First-principles data

crystal; case; method; result
gas-phase ligand-exchange reaction InH2Cl + SiH4 → InH3 + SiH3Cl; -; ωB97X-D3(BJ); "In-Cl distance (reacting bond in the first reactant) 2.33 Å; In-Cl Mayer bond order (reacting bond in the first reactant) 0.96; Hirshfeld charge on the In in the first reactant 0.55 e; Si-H distance (reacting bond in the second reactant) 1.48 Å; Si-H Mayer bond order (reacting bond in the second reactant) 0.96; Hirshfeld charge on the Si in the second reactant 0.29 e"
intermediate in the gas-phase exchange of ligands between InCl3 and BBr3 to give InBrCl2 and BBr2Cl; 2S+1 = 1, both reactant-side and product-side bonds present; ωB97X-D3(BJ); "In-Cl distance (bond that the reaction breaks) 2.51 Å; In-Cl Mayer bond order (bond that the reaction breaks) 0.48; B-Br distance (bond that the reaction breaks) 2.15 Å; B-Br Mayer bond order (bond that the reaction breaks) 0.82; In-Br distance (bond that the reaction forms) 2.57 Å; In-Br Mayer bond order (bond that the reaction forms) 0.58"